{"compound": "tetragonal LaRh2B2C", "space_group": "I4/mmm, tetragonal", "system": "r2SCAN-relaxed structure", "method": "LAK", "ballistic conductance per area (across the (001) plane) [×10¹⁵ S/m²]": 0.407, "ballistic conductance per area (across the (100) plane) [×10¹⁵ S/m²]": 0.559, "ballistic conductance per area (across the (110) plane) [×10¹⁵ S/m²]": 0.546, "ballistic conductance per area (across the (101) plane) [×10¹⁵ S/m²]": 0.538, "ballistic conductance per area (across the (111) plane) [×10¹⁵ S/m²]": 0.538}
{"compound": "4H-silicon carbide", "system": "H interstitial, 4H structure, spin-1/2 center with net charge 0 and roughly trigonal (C_3v) symmetry", "method": "PBEsol on HSE06 geometries", "remark": "this charge is never the stable one", "net spin on all the C atoms [electrons]": 0.38, "net spin on all the H atoms [electrons]": 0.42, "net spin on all the Si atoms [electrons]": 0.21}
{"compound": "Σ3 [1-10] (774)_1/(558)_2 asymmetric tilt boundary in a bcc Ta bicrystal", "method": "DFT-r2SCAN", "remark": "may depend on the cell's size", "radius of the largest interstitial hole, to the nearest nucleus [Å]": 2.08}
{"compound": "interstitial Mo in a-SiCN:H with 39 at.% H", "system": "charge state +1, averaged over cells", "method": "DFT-r2SCAN", "remark": "the glass is a bond-switching model; an electronic state is unsure; a saddle is unconfirmed", "Bader charge of Mo (at the transition state of migration) [e]": 0.83, "net spin moment (at the transition state of migration) [μB]": 2.5, "distance from Mo to its nearest atom (at the transition state of migration) [Å]": 1.80, "strain energy of the glass (at the transition state of migration) [eV]": 3.82}